First-principles data

PBEsol run on Si: the Si(001) surface with 1 C, 2 Si and 2 H added, structure a0c83e finished: energy from the start = -3.03 eV